DFT (r2SCAN) gives the recoil ejection of TiCl from the surface of bare TiN(100) modified by 3:1 Cl-for-N replacement (2.8/nm²) (TiCl (bridging ligands included) kicked normal to and out of the surface, 1 Ti-N, 3 Ti-Cl and 1 Cl-Ti bonds to the surface, Ti lying 0.48 Å below the top atom, 0.71 nm² lateral cell, 0 K) a length of its Ti-N bond to the surface (before the kick) of 1.98 Å, a mean length of its Ti-Cl bonds to the surface (before the kick) of 2.38 Å, a length of its Cl-Ti bond to the surface (before the kick) of 2.48 Å, a Ti-Cl bond length within the group (before the kick) of 2.37 Å, a total Bader charge of the group (before the kick) of 1.10 e and a Bader charge of the kicked Ti (before the kick) of 1.74 e.